crystal	space group	case	measured	functional	remark	result
trigonal TaTiC	P31m	-	-	DFT (r2SCAN)	-	E_form -0.7 eV/atom
Sn3S2Se4	P-3m1	+4.5% biaxial strain in the (0001) plane	-	PET-OMAD-S+D3(BJ) (machine-learned potential)	doubtful: it relaxed to a cell whose proportions differ from the given one's by over 8%; without LO-TO splitting	maximum zone-center phonon frequency (no LO-TO splitting) 276 cm^-1
monoclinic InGaSe2Te	Cm	-1.5% (001) biaxial strain	-	r2SCAN+D3(BJ)	-	energy difference ΔE with respect to the unstrained lattice 4.480 meV/atom; average of the two in-plane principal stresses (tension taken as positive) -1.757 GPa
orthorhombic Cs2CuAuO4	Amm2	-	-	DFT (r2SCAN)	-	calculated VBM–CBM gap 1.1 eV
Ni3SnN	Pm-3m	-	-	DFT (r2SCAN)	-	V/N 12 A^3/atom
hexagonal Ba2HgAuAs2	P-6m2	-	-	DFT-PBEsol	-	E_form -0.8 eV/atom
monoclinic HfSe3	P21/m	[010] axis strained uniaxially by +0.75%	-	r2SCAN+D3(BJ)	-	energy difference ΔE with respect to the unstrained lattice 0.499 meV/atom; stress along the uniaxial loading direction (positive for tension) 0.943 GPa
tetragonal BeMgZn2S4	P-42m	-	-	DFT-PBEsol	-	bulk modulus 77 GPa
tetragonal LaSbAs2O8	I-4	-	-	DFT (r2SCAN)	-	CBM effective mass 0.67 m_e
tetragonal ScPd4ZnGa2	P4/mmm	-	-	MACE-MPA-0 (machine-learned potential)	doubtful: it relaxed to a cell whose proportions differ from the given one's by over 8%	lowest zone-centre optic mode frequency (negative when imaginary) 77.24 cm^-1
MgCuAl	Imma	at 15 GPa	-	DFT-PBEsol	-	V/N 14 A^3/atom
trigonal NaInS2	P3m1	-	-	DFT-PBEsol	doubtful	lowest zone-centre optic mode frequency (negative when imaginary) 98.62 cm^-1
monoclinic KRb2Sc3Te6	Cm	-	-	DFT (r2SCAN)	-	V/N 34 A^3/atom
AlN	-	-1.5% (11-20) biaxial strain	-	DFT (LDA)	-	energy difference ΔE with respect to the unstrained lattice 6.334 meV/atom; average of the two in-plane principal stresses (tension taken as positive) -6.093 GPa
orthorhombic ZrRhAl2	Cmcm	-	-	DFT-PBEsol	without LO-TO splitting	maximum zone-center phonon frequency (no LO-TO splitting) 386 cm^-1
tetragonal TaMoN	P4/nmm	-	-	optB88-vdW	-	E_form -0.9 eV/atom
cubic Fe3Ir	Pm-3n	-	-	DFT-PBEsol	-	V/N 12 A^3/atom
tetragonal ordered TiPtNiIn0.5Al0.5	P-4m2	at 6 GPa	-	DFT (r2SCAN)	-	N(E) within ~0.2 eV of EF 0.745 states/eV per atom
orthorhombic TiS3	Cmcm	-0.75% (010) biaxial strain	unstrained TiS3 (P21/m): highest zone-centre phonon = 559 cm⁻¹ (Ag diatomic S-S stretch, Raman)	PET-MAD-S 1.6+D3(BJ) (machine-learned potential)	without LO-TO splitting	maximum zone-center phonon frequency (no LO-TO splitting) 572 cm^-1
cubic TaNi2In	Fm-3m	-	-	hybrid DFT (HSE06)	-	calculated VBM–CBM gap 0.0 eV
rhombohedral CsSbCl6	R-3	-1.2% (0001) biaxial strain	-	WC	-	energy difference ΔE with respect to the unstrained lattice 0.931 meV/atom; average of the two in-plane principal stresses (tension taken as positive) -0.137 GPa
hexagonal ZrCuSn	P63mc	-	-	DFT (r2SCAN)	-	N(E) within ~0.2 eV of EF 0.349 states/eV per atom
orthorhombic GaAl2N3	Immm	-	-	DFT (r2SCAN)	without LO-TO splitting	maximum zone-center phonon frequency (no LO-TO splitting) 674 cm^-1
VNiC	P-62m	-	-	DFT (r2SCAN)	-	N(E) within ~0.2 eV of EF 0.547 states/eV per atom; spin polarization ratio near the Fermi energy 33.71 %; largest on-site spin moment 0.438 μ_B
Br3F	Cmc21	at 6 GPa	-	HSE06+D3	-	V/N 22 A^3/atom
trigonal Al2BPAs2	P3m1	-0.5% (0001) biaxial strain	-	DFT (r2SCAN)	-	energy difference ΔE with respect to the unstrained lattice 0.557 meV/atom; average of the two in-plane principal stresses (tension taken as positive) -0.917 GPa
Cs2PdBr3Cl	Amm2	-	-	LC-ωPBE	-	bulk modulus 9 GPa
trigonal Ti6O	P-31m	[0001] axis strained uniaxially by +1.2%	-	PET-OMat-S (machine-learned potential)	without LO-TO splitting	maximum zone-center phonon frequency (no LO-TO splitting) 483 cm^-1
monoclinic Ba2CaMoO6	C2/m	-	-	HSE06+BSE	-	lowest direct exciton binding energy 1.097 eV; photon energy of the first optically allowed exciton resonance 3.104 eV
orthorhombic ordered Mg0.5Cd0.25Zn0.25Se	Pmm2	-	-	DFT (LDA)	-	E_form -0.9 eV/atom
rhombohedral ordered CdS0.25Se0.75	R3m	-	-	r2SCAN0+SOC	-	calculated VBM–CBM gap 2.3 eV
rhombohedral RuCuAl2	R3m	-	-	DFT-PBEsol	-	bulk modulus 150 GPa